Computed values

Au2La5Zn (I4/mcm) by DFT-r2SCAN -> states at the Fermi level per eV per atom of its element (La 5d) 1.14, states at the Fermi level per eV per atom of its element (La 4f) 0.13, states at the Fermi level per eV per atom of its element (Au 5d) 0.11, states at the Fermi level per eV per atom of its element (Zn 3d) 0.014
Na2PuSnSe4 (P2/m) by DFT-HSE06 -> calculated band gap 0.00 eV
Na3Mn3FeS8 (R-3m) by DFT-r2SCAN -> nearest neighbours (Mn–S) 2.40 Å, nearest neighbours (Fe–S) 2.45 Å, nearest neighbours (Na–S) 2.80 Å
CH8BLiN2O (C2/c) by r2SCAN+rVV10 -> bulk over shear modulus 1.99, longitudinal sound speed 4.61 km/s, transverse sound speed 2.53 km/s, mean sound speed 2.82 km/s, Debye temperature 411 K, minimum lattice thermal conductivity 1.3 W/(m K)
Zr2Rh2Al (Immm) by DFT-r2SCAN -> nearest neighbours (Rh–Al) 2.54 Å, nearest neighbours (Zr–Rh) 2.72 Å
CdCl2H2 (C2/m) by r2SCAN+rVV10 shifted to the HSE06 gap -> refractive index at 589 nm (at 5° from c) 1.67, refractive index at 589 nm (along b) 1.72, refractive index at 589 nm (nearly perpendicular to the bc plane) 1.74
Ca2HfVO6 (C2/m) by r2SCAN+U shifted to the HSE06 gap -> refractive index at 589 nm (at 16° from b) 2.12, refractive index at 589 nm (at 23° from c) 2.13, refractive index at 589 nm (at 53° from a) 2.23
Cs2KZnF6 (Fm-3m) by DFT-r2SCAN -> nearest neighbours (Zn–F) 1.95 Å, nearest neighbours (K–F) 2.55 Å, nearest neighbours (Cs–F) 3.20 Å
Ce2W2N5H (Amm2) by DFT-r2SCAN -> net moment 0.17 μB per atom
Sr3Ni2Ga3 (C2/m) by DFT-r2SCAN -> elastic constant (C44) 23.0 GPa, elastic constant (C55) 14.6 GPa, elastic constant (C66) 40.1 GPa, elastic constant (C15) 1.9 GPa, elastic constant (C25) -1.1 GPa, elastic constant (C35) -1.3 GPa
Ga4IrPd3Sr2 (P-4m2) by DFT-r2SCAN -> energy of formation -0.73 eV per atom
Au2Ge4TiZr (P4mm) by DFT-r2SCAN -> colour CIELAB (L*) 82, colour CIELAB (a*) -1, colour CIELAB (b*) 4, colour CIELAB (C*) 4